Simulation summary

Calculations on the point defect C_i^{×} in GeSi4C (P3m1, #156) (relative to the pure elements, supercell of 24 atoms) with revPBE (remark: doubtful: it includes the strain energy of another functional's geometry) yield a formation energy of 2.69 eV. Calculations on the point defect N_i^{×} in Bi3Se4 (R-3m, #166) (28-atom cell, Bi-rich growth conditions) with r2SCAN+D3(BJ) yield a formation energy of 2.06 eV. Calculations on the point defect Al_Ge in ordered Ge0.125Si0.875 (R3m, #160) (1 of 4 replaced) with LDA yield a computed gap between filled and empty levels of 0.000 eV. With r²SCAN, we obtain for the AuPS4 (100) surface (I-4, #82) (thickness t = 13.1 Å) (remark: doubtful: it includes the strain energy of another functional's geometry) a surface energy of -0.24 J/m2. With GGA-PBEsol, we obtain for the AlGa3PAs3 (010) surface (Cm, #8) (thickness t = 6.0 Å) an electron affinity of 4.99 eV. Calculations on WMoZr2O10 (Cm, #8) with GGA-PBEsol yield a volume of 13.6 Å³/atom. With LDA+U, we obtain for SnGeTi2O8 (P3, #143) (remark: doubtful: the cell and its end members may not have kept one structure) an energy of mixing from GeTiO4 and SnTiO4 in the P312 structure of 0.376 meV/atom. As measured, CdSe (F-43m) has a band gap of 1.7 eV (zincblende, 300 K). With PBE0@PBE, we obtain for zinc blende CdSe a computed band gap of 2.09 eV. With LDA, we obtain for a thin film exposing the (10-10) face of PtPd3Te4 (roughly 7 Å in thickness, outermost Te sites occupied by S) (remark: doubtful) a density of states within about 0.2 eV of the Fermi level of 0.726 states/eV per atom. With GGA-PBE, we obtain for Sb substituting for Ge (site 2 of 2) in Pt2Ge (P31m) (1 in 9) a lattice constant a of 6.928 Å, a lattice constant c of 3.521 Å, a mean distance from the doped site to its 9 nearest neighbours of 2.720 Å and a change in volume per atom of 2.604 %. Calculations on N substituting for O (site 1 of 3) in MgZnGeO4 (C2/m) (6.25% N) with optB88-vdW yield a computed widest gap near the Fermi level of 1.668 eV and a computed gap between filled and empty levels of 0.106 eV. With GGA-PBE, we obtain for the CsI3 (001) surface (Pnma, #62) (thickness t = 10.5 Å) an ionization potential of 6.02 eV.